formula & symmetry & functional & result \\
\hline
Sc3Ru3Ge2Si & P-62m & r2SCAN meta-GGA & zz component of the Sc electric-field-gradient tensor in its principal axis system -1.24 ×10²¹ V/m²; EFG asymmetry parameter η at the Sc site 0.51; Sc quadrupolar coupling constant C$_{Q}$ (absolute value) 6.61 MHz; position of the highest-frequency peak in the scandium NQR spectrum 1.38 MHz; zz component of the Ru electric-field-gradient tensor in its principal axis system 6.85 ×10²¹ V/m²; EFG asymmetry parameter η at the Ru site 0.28 \\
orthorhombic AgCo$_{2}$La$_{4}$ & #63 & r2SCAN meta-GGA & zz component of the Co electric-field-gradient tensor in its principal axis system 7.10 ×10²¹ V/m²; EFG asymmetry parameter η at the Co site 0.86; Co quadrupolar coupling constant C$_{Q}$ (absolute value) 72.1 MHz; position of the highest-frequency peak in the cobalt NQR spectrum 14.2 MHz; zz component of the Ag electric-field-gradient tensor in its principal axis system 3.26 ×10²¹ V/m²; EFG asymmetry parameter η at the Ag site 0.43 \\
tetragonal Mg$_{2}$SnTi & #123 & r2SCAN meta-GGA & zz component of the Mg electric-field-gradient tensor in its principal axis system -1.07 ×10²¹ V/m²; EFG asymmetry parameter η at the Mg site 0.76; Mg quadrupolar coupling constant C$_{Q}$ (absolute value) 5.16 MHz; position of the highest-frequency peak in the magnesium NQR spectrum 1.42 MHz; zz component of the Ti electric-field-gradient tensor in its principal axis system -2.92 ×10²¹ V/m²; EFG asymmetry parameter η at the Ti site 0.01 \\
triclinic BaCo$_{3}$La$_{2}$O$_{9}$ & #2 & r²SCAN+U & zz component of the Ba electric-field-gradient tensor in its principal axis system 6.30 ×10²¹ V/m²; EFG asymmetry parameter η at the Ba site 0.25; Ba quadrupolar coupling constant C$_{Q}$ (absolute value) 35.9 MHz; position of the highest-frequency peak in the barium NQR spectrum 18.1 MHz \\
monoclinic As$_{2}$CuO$_{6}$ & #15 & r²SCAN+U & zz component of the Cu electric-field-gradient tensor in its principal axis system 25.5 ×10²¹ V/m²; EFG asymmetry parameter η at the Cu site 0.13; Cu quadrupolar coupling constant C$_{Q}$ (absolute value) 136 MHz; position of the highest-frequency peak in the copper NQR spectrum 68.0 MHz; zz component of the As electric-field-gradient tensor in its principal axis system -15.3 ×10²¹ V/m²; EFG asymmetry parameter η at the As site 0.45 \\
Y2CrO6 & C2/c & r2SCAN meta-GGA & zz component of the Y electric-field-gradient tensor in its principal axis system 7.39 ×10²¹ V/m²; EFG asymmetry parameter η at the Y site 0.40; zz component of the Cr electric-field-gradient tensor in its principal axis system -1.82 ×10²¹ V/m²; EFG asymmetry parameter η at the Cr site 0.66; Cr quadrupolar coupling constant C$_{Q}$ (absolute value) 6.60 MHz; position of the highest-frequency peak in the chromium NQR spectrum 3.53 MHz \\
Sr4Cu3Mn2O4S4 & Ibam & r2SCAN meta-GGA & zz component of the Sr electric-field-gradient tensor in its principal axis system 0.92 ×10²¹ V/m²; EFG asymmetry parameter η at the Sr site 0.81; Sr quadrupolar coupling constant C$_{Q}$ (absolute value) 6.77 MHz; position of the highest-frequency peak in the strontium NQR spectrum 1.07 MHz; zz component of the Mn electric-field-gradient tensor in its principal axis system 8.68 ×10²¹ V/m²; EFG asymmetry parameter η at the Mn site 0.17 \\
orthorhombic FrK$_{3}$S$_{2}$ & #26 & r²SCAN+rVV10 & zz component of the Fr electric-field-gradient tensor in its principal axis system 14.6 ×10²¹ V/m²; EFG asymmetry parameter η at the Fr site 0.01 \\
tetragonal Ru$_{3}$YbZr$_{2}$ & #123 & r2SCAN meta-GGA & zz component of the Zr electric-field-gradient tensor in its principal axis system 0.42 ×10²¹ V/m²; EFG asymmetry parameter η at the Zr site 0.25; Zr quadrupolar coupling constant C$_{Q}$ (absolute value) 1.78 MHz; position of the highest-frequency peak in the zirconium NQR spectrum 0.529 MHz \\
C18H20N8O2Pd & P-1 & r²SCAN+rVV10 & zz component of the O electric-field-gradient tensor in its principal axis system -16.7 ×10²¹ V/m²; EFG asymmetry parameter η at the O site 0.92; O quadrupolar coupling constant C$_{Q}$ (absolute value) 10.3 MHz; position of the highest-frequency peak in the oxygen NQR spectrum 2.77 MHz \\
hexagonal CuLaZn & #189 & r2SCAN meta-GGA & zz component of the La electric-field-gradient tensor in its principal axis system 9.24 ×10²¹ V/m²; EFG asymmetry parameter η at the La site 0.13; La quadrupolar coupling constant C$_{Q}$ (absolute value) 46.0 MHz; position of the highest-frequency peak in the lanthanum NQR spectrum 9.85 MHz; zz component of the Zn electric-field-gradient tensor in its principal axis system 1.11 ×10²¹ V/m²; EFG asymmetry parameter η at the Zn site 0.25 \\
monoclinic CdCl$_{6}$NiRb & #5 & r²SCAN+U+rVV10 & zz component of the Ni electric-field-gradient tensor in its principal axis system -1.71 ×10²¹ V/m²; EFG asymmetry parameter η at the Ni site 0.11; Ni quadrupolar coupling constant C$_{Q}$ (absolute value) 6.71 MHz; position of the highest-frequency peak in the nickel NQR spectrum 3.36 MHz \\
monoclinic AmBa$_{2}$BiO$_{6}$ & #12 & r2SCAN meta-GGA & zz component of the Ba electric-field-gradient tensor in its principal axis system -6.62 ×10²¹ V/m²; EFG asymmetry parameter η at the Ba site 0.65; Ba quadrupolar coupling constant C$_{Q}$ (absolute value) 37.8 MHz; position of the highest-frequency peak in the barium NQR spectrum 20.2 MHz; zz component of the Bi electric-field-gradient tensor in its principal axis system -2.95 ×10²¹ V/m²; EFG asymmetry parameter η at the Bi site 0.02 \\
cubic La$_{6}$NOSn$_{2}$ & #225 & r²SCAN+rVV10 & zz component of the N electric-field-gradient tensor in its principal axis system 0.00 ×10²¹ V/m² \\
La2Ru2In & C2/c & r2SCAN meta-GGA & zz component of the La electric-field-gradient tensor in its principal axis system 16.2 ×10²¹ V/m²; EFG asymmetry parameter η at the La site 0.67; La quadrupolar coupling constant C$_{Q}$ (absolute value) 80.8 MHz; position of the highest-frequency peak in the lanthanum NQR spectrum 16.5 MHz; zz component of the Ru electric-field-gradient tensor in its principal axis system 9.16 ×10²¹ V/m²; EFG asymmetry parameter η at the Ru site 0.95 \\
tetragonal Ni$_{4}$RhSc$_{5}$ & #123 & r2SCAN meta-GGA & zz component of the Rh electric-field-gradient tensor in its principal axis system 2.14 ×10²¹ V/m²; EFG asymmetry parameter η at the Rh site 0.00 \\